formula, symmetry, system, theory, remark, result
Cs3 H8 Pd2 Rb1, "P-4, no. 81", -, PBEsol, -, modulus of rigidity (Hill average) 5.31 GPa; Hill Young's modulus E_H 14.03 GPa; highest Γ-point phonon frequency of the simulation cell 1868 cm⁻¹; ΔE_mix vs. P42/mnm Cs2PdH4 and P42/mnm Rb2PdH4 1.947 meV per atom; Poisson's ratio (Hill) 0.321; longitudinal sound velocity v_l (polycrystalline) 2.335 km/s
C4 Si1 Ta1 Ti6, "P-6m2, no. 187", -, PBEsol, without LO-TO splitting, highest phonon wavenumber at q = 0 (without LO–TO splitting) 679 cm⁻¹
ZnTe, P6422, +1.2% biaxial strain in the (11-20) plane, bond-order (force field), doubtful: it relaxed to a cell whose proportions differ from the given one's by over 8%, energy relative to the unstrained structure 2.258 meV per atom; mean in-plane stress (negative in compression) 1.215 GPa
Bi1 F5 N2, "Immm, no. 71", -, r2SCAN, -, computed lowest direct band-gap energy E_dir 3.131 eV
C1 Ge3, "P-4m2, no. 115", -, optB88-vdW, -, cell volume per atom 17.9 Å³ per atom
Ag1 Au1 Te2, "P3m1, no. 156", -, r2SCAN, -, product of resistivity and electron mean free path in the ab plane 13.26 10⁻¹⁶ Ω m²; ρλ product along [001] 17.99 10⁻¹⁶ Ω m²
C2 S1 Ta3, "P6_3/mmc, no. 194", -, MACE-MPA-0 (machine-learned potential), -, cell volume per atom 12.7 Å³ per atom
Cd2HfSnO6, R3, -, DD-r2SCANH, -, computed bandgap energy 4.53 eV